Computed values

crystal, system, theory, Zn(SH) height at 12.85 fs relative to its initial position [Å], Zn(SH) height at 22.99 fs relative to its initial position [Å], Zn(SH) height at 35.73 fs relative to its initial position [Å], Zn(SH) height at 48.92 fs relative to its initial position [Å], Zn(SH) height at 62.12 fs relative to its initial position [Å], Zn(SH) height at 77.52 fs relative to its initial position [Å]
"zinc-blende ZnS(110), with one H2S for each top Zn, a third of them split into SH and H", "recoil ejection of Zn(SH) from the surface, kick along the outward normal to the group Zn(SH) as a whole, which has 3 Zn-S bonds to the surface and whose Zn lies 2.71 Å below the highest atom, 1.22 nm² cell at 0 K, one trajectory after a recoil of 10.83 eV", r2SCAN molecular dynamics, 0.590, 1.03, 1.56, 2.07, 2.55, 3.05